hexagonal NbRbS3 (space group P6_3mc) by r²SCAN+rVV10 → density 3.52 g/cm3, energy relative to competing phases 29 meV/atom, atomization energy per atom 4.63 eV per atom
monoclinic barium thiocyanate (Ba(SCN)2) (space group C2/c) by r2SCAN meta-GGA → density 2.78 g/cm3, energy relative to competing phases 165 meV/atom, atomization energy per atom 5.24 eV per atom
orthorhombic IrAsSe (space group Pmn2_1) by r2SCAN meta-GGA → density 10.42 g/cm3, energy relative to competing phases 27 meV/atom, atomization energy per atom 4.76 eV per atom [measured: IrAsSe (pyrite-type derivative): density 10.97 g/cm³ (298 K, X-ray density)]
orthorhombic In2NiMg2La (space group Cmcm) by r2SCAN meta-GGA → density 5.82 g/cm3, atomization energy per atom 3.14 eV per atom, DOS at the Fermi level 0.54 per eV per atom
tetragonal Zn4La (space group I4/mmm) by r2SCAN meta-GGA → density 6.87 g/cm3, energy relative to competing phases 7 meV/atom, atomization energy per atom 2.33 eV per atom, DOS at the Fermi level 0.65 per eV per atom
ThMn12-type titanium beryllide by r2SCAN meta-GGA → density 2.33 g/cm3, energy relative to competing phases -2 meV/atom, atomization energy per atom 4.02 eV per atom, DOS at the Fermi level 0.22 per eV per atom [measured: density 2.26 g/cm³ (X-ray density)]
rhombohedral calcium hexafluoroplumbate (CaPbF6) (space group R-3) by r²SCAN+rVV10 → density 4.84 g/cm3, energy relative to competing phases 29 meV/atom, atomization energy per atom 4.26 eV per atom
rhombohedral KBCH6 (space group R3m) by r2SCAN meta-GGA → density 1.06 g/cm3, atomization energy per atom 3.52 eV per atom
orthorhombic ZnICl (space group I2_12_12_1) by r2SCAN meta-GGA → density 3.76 g/cm3, energy relative to competing phases 11 meV/atom, atomization energy per atom 2.38 eV per atom
hexagonal TlCdLa (space group P-62m) by r2SCAN meta-GGA → density 8.91 g/cm3, energy relative to competing phases 35 meV/atom, atomization energy per atom 2.85 eV per atom, DOS at the Fermi level 0.10 per eV per atom
cubic SnTl2Na (space group Fm-3m) by r2SCAN meta-GGA → density 8.17 g/cm3, atomization energy per atom 2.21 eV per atom, DOS at the Fermi level 0.399 per eV per atom
orthorhombic AlBaLi4 (space group Cmcm) by r2SCAN meta-GGA → density 1.97 g/cm3, energy relative to competing phases 85 meV/atom, atomization energy per atom 1.99 eV per atom
tetragonal CuPtFe2 (space group P4/mmm) by r2SCAN meta-GGA → density 11.87 g/cm3, energy relative to competing phases 119 meV/atom, atomization energy per atom 4.80 eV per atom, DOS at the Fermi level 0.54 per eV per atom
triclinic Th4B12O36P4 (space group P-1) by r2SCAN meta-GGA → density 3.74 g/cm3, energy relative to competing phases 56 meV/atom, atomization energy per atom 6.66 eV per atom
monoclinic FeSbSe (space group P2_1/c) by r2SCAN meta-GGA → density 7.90 g/cm3, energy relative to competing phases 137 meV/atom, atomization energy per atom 3.38 eV per atom [measured: density 7.65 g/cm³ (arsenopyrite type, 298 K, X-ray density)]
CuIn5S8 (space group F-43m) by r²SCAN+rVV10 → density 4.87 g/cm3, energy relative to competing phases -15 meV/atom, atomization energy per atom 3.75 eV per atom [measured: Cu0.5In2.5S4 (alloy, spinel, Fd-3m): density 4.85 g/cm³ (X-ray density)]
cubic PdAs6P (space group Pm-3m) by DFT-LDA → density 6.88 g/cm3, DOS at the Fermi level 0.46 per eV per atom
orthorhombic PdCuCs3S4 (space group Cmc2_1), NM calculation by r2SCAN meta-GGA → density 4.12 g/cm3, atomization energy per atom 3.35 eV per atom
hexagonal sodium sulfide (Na2S) (space group P6_3mc) by r²SCAN+rVV10 → density 1.94 g/cm3, atomization energy per atom 3.01 eV per atom [measured: Na2S (C1, Fm-3m): density 1.856 g/cm³; Na2S (Fm-3m): cohesive energy 204.7 kcal/mol (experimental atomization energy per formula unit)]
rhombohedral Sn3Se2I2 (space group R-3m) by optB86b-vdW → density 5.61 g/cm3, energy relative to competing phases 12 meV/atom
tetragonal SnPtNi5Te2 (space group I4mm) by r2SCAN meta-GGA → density 9.91 g/cm3, energy relative to competing phases 100 meV/atom, atomization energy per atom 4.22 eV per atom, DOS at the Fermi level 0.53 per eV per atom
orthorhombic TiPrN2 (space group Pmmn) by r2SCAN meta-GGA → density 6.58 g/cm3, energy relative to competing phases 43 meV/atom, DOS at the Fermi level 0.37 per eV per atom
tetragonal LaAsTe4 (space group P4mm), NM calculation by r²SCAN+D4 → density 6.51 g/cm3, DOS at the Fermi level 0.259 per eV per atom
cubic Cd2ThLi (space group Fm-3m) by GGA-PBEsol → density 8.15 g/cm3, DOS at the Fermi level 0.61 per eV per atom
orthorhombic RhBaSb2 (space group Cmcm) by r²SCAN+rVV10 → density 7.44 g/cm3, energy relative to competing phases -10 meV/atom, atomization energy per atom 4.30 eV per atom, DOS at the Fermi level 0.43 per eV per atom
monoclinic LiF2 (space group C2/m) by r²SCAN+rVV10 → density 2.29 g/cm3, energy relative to competing phases 58 meV/atom, atomization energy per atom 3.24 eV per atom
cubic SnCaRb2F6 (space group Fm-3m) by r²SCAN+rVV10 → density 3.92 g/cm3, atomization energy per atom 4.42 eV per atom
La2YGa (space group P4/mmm) by r²SCAN+rVV10 → density 6.42 g/cm3, energy relative to competing phases 109 meV/atom, atomization energy per atom 4.25 eV per atom, DOS at the Fermi level 0.93 per eV per atom
trigonal In4Sc2O9 (space group P-3c1) by r2SCAN meta-GGA → density 6.19 g/cm3, atomization energy per atom 5.37 eV per atom
TlCuThTeSe2 (space group Cmcm) by r²SCAN+rVV10 → density 7.39 g/cm3, energy relative to competing phases 37 meV/atom, atomization energy per atom 4.55 eV per atom
LiMoO3 (space group P21/c) by r2SCAN meta-GGA → density 4.76 g/cm3, energy relative to competing phases 67 meV/atom, atomization energy per atom 5.34 eV per atom
rhombohedral InRb3N2 (space group R-3m) by GGA-PBE → density 3.69 g/cm3, energy relative to competing phases 436 meV/atom, atomization energy per atom 2.20 eV per atom